Calculated properties

## HgAu2GeTe4 (#121), +1% strain applied along the [100] axis
OFR2 results
DOS near E_F (about ±0.2 eV): 0.136 states/eV per atom

## Co3Si (P63/mmc), -2.4% uniaxial strain along [0001]
PBEsol results
DOS near E_F (about ±0.2 eV): 1.140 states/eV per atom
ΔE vs. the undeformed cell: 8.612 meV atom⁻¹
uniaxial stress σ (positive in tension): -11.37 GPa